Crystal, Space group, Case, Theory, Remark, Result
β-Si3N4, P63/m, "C on Si's site next to interstitial H, net spin 0 μB at charge -1 and 1 μB at charge -2", r2SCAN meta-GGA, it has rearranged away from the named sites; one charge is never the lowest (negative U); one vibration describes it poorly; such values missed their lab check, "Huang–Rhys S of the final charge state -1 after a vertical transition at the geometry of charge state -2 21; effective phonon energy at charge -1, -1/-2 configuration coordinate 85 meV; effective phonon energy at charge -2, -1/-2 configuration coordinate 46 meV; full width at half maximum of the emission band at 0 K for hole capture at charge -2 0.52 eV"
silicon, -, "substitutional Au adjacent to a H interstitial defect (Au_Si–H_i), overall spin moment 2 μB when the defect charge is 0, 1 μB when it is -1", HSE06 hybrid DFT, the spin is unsure; one vibration describes it poorly; such values missed their lab check, "Huang–Rhys S of the final charge state 0 after a vertical transition at the geometry of charge state -1 8.3; effective phonon energy at charge 0, 0/-1 configuration coordinate 23 meV; Huang–Rhys S of the final charge state -1 after a vertical transition at the geometry of charge state 0 11; effective phonon energy at charge -1, 0/-1 configuration coordinate 16 meV; emission linewidth at 0 K for electron capture by the 0 charge state 0.06 eV; full width at half maximum of the emission band at 0 K for hole capture at charge -1 0.07 eV"
monoclinic hafnia, "P2_1/c, monoclinic", "C-for-O substitution (CO), O site surrounded by 4 Hf atoms averaging 2.20 Å away, m_tot(q = 0) = 0 μB, m_tot(q = -1) = 1 μB", HSE06 hybrid DFT, one charge is never the lowest (negative U); a lower electronic state was found; one vibration describes it poorly; such values missed their lab check, "Huang–Rhys S of the final charge state 0 after a vertical transition at the geometry of charge state -1 48; effective phonon energy at charge 0, 0/-1 configuration coordinate 38 meV; effective phonon energy at charge -1, 0/-1 configuration coordinate 31 meV"
monoclinic gallium(III) oxide, -, "C interstitial defect (C_i), M_tot = 1 μ_B at q = +3, M_tot = 0 μ_B at q = +2, metastable state at q = +2", HSE06 hybrid DFT, one charge is never the lowest (negative U); a lower electronic state was found; one vibration describes it poorly; such values missed their lab check, "Huang–Rhys S of the final charge state +3 after a vertical transition at the geometry of charge state +2 62; effective phonon energy at charge +3, +3/+2 configuration coordinate 31 meV; Huang–Rhys S of the final charge state +2 after a vertical transition at the geometry of charge state +3 48; effective phonon energy at charge +2, +3/+2 configuration coordinate 38 meV"
α-quartz SiO2, P3221, "vacancy of Si, net spin 0 μB at charge -2 and 1 μB at charge -3", r2SCAN meta-GGA, a lower electronic state was found; an unsure charge correction; one vibration describes it poorly; such values missed their lab check, "Huang–Rhys S of the final charge state -2 after a vertical transition at the geometry of charge state -3 54; effective phonon energy at charge -2, -2/-3 configuration coordinate 36 meV; effective phonon energy at charge -3, -2/-3 configuration coordinate 18 meV"
InGaZnO4, P2/m, "Sn on Ga's site next to interstitial H, with its cations ordered, net spin 1 μB at charge +1 and 0 μB at charge 0, in a metastable form at charge 0", HSE06 hybrid DFT, one charge is never the lowest (negative U); the pair isn't bound at some charges; one vibration describes it poorly; from an extrapolated curve; such values missed their lab check, Huang–Rhys S of the final charge state 0 after a vertical transition at the geometry of charge state +1 61
alpha-aluminum oxide, -, "Br-for-O substitution (BrO), overall spin moment 0 μB when the defect charge is +1, 1 μB when it is 0", DD-r²SCAN, one charge is never the lowest (negative U); one vibration describes it poorly; from an extrapolated curve; such values missed their lab check, Huang–Rhys S of the final charge state 0 after a vertical transition at the geometry of charge state +1 74
bixbyite In2O3, Ia-3, "S on O's site, net spin 0 μB at charge +4 and 1 μB at charge +3, in a metastable form at charge +4", HISS, the same atoms are lower as another defect; a lower electronic state was found; one charge is never the lowest (negative U); one vibration describes it poorly; from an extrapolated curve; such values missed their lab check, Huang–Rhys S of the final charge state +3 after a vertical transition at the geometry of charge state +4 120
m-zirconium dioxide, -, "Rh-for-Zr substitution (RhZr), M_tot = 1 μ_B at q = -4, M_tot = 0 μ_B at q = -5, metastable state at q = -4", DD-r²SCAN, one charge is never the lowest (negative U); it has rearranged away from the named sites; a lower electronic state was found; one vibration describes it poorly; such values missed their lab check, "Huang–Rhys S of the final charge state -4 after a vertical transition at the geometry of charge state -5 57; effective phonon energy at charge -4, -4/-5 configuration coordinate 15 meV; Huang–Rhys S of the final charge state -5 after a vertical transition at the geometry of charge state -4 81; effective phonon energy at charge -5, -4/-5 configuration coordinate 20 meV"
4H-silicon carbide, -, "B interstitial defect (B_i), M_tot = 0 μ_B at q = +3, M_tot = 1 μ_B at q = +2, metastable state at q = +2", HISS, one vibration describes it poorly; such values missed their lab check, "Huang–Rhys S of the final charge state +3 after a vertical transition at the geometry of charge state +2 16; effective phonon energy at charge +3, +3/+2 configuration coordinate 60 meV; effective phonon energy at charge +2, +3/+2 configuration coordinate 55 meV; full width at half maximum of the emission band at 0 K for hole capture at charge +2 0.42 eV"